Simulation summary

| compound | system | theory | remark | C_Q (e²qQ/h) of ¹⁷O [MHz] | quadrupole asymmetry parameter η |
|---|---|---|---|---|---|
| amorphous InGaZnO4 of low density (5.24 g/cm³) | O atom (bonded to 2 In and 1 Ga; 2.17 Å from the defect) at interstitial H (charge +1; as a hydroxyl; nearest metals In at 2.4 Å, In at 2.6 Å, Ga at 2.9 Å, Ga at 3.0 Å and Zn at 3.2 Å) | r²SCAN | such values missed their lab check; a learned potential made the glass | -3.19 | 0.78 |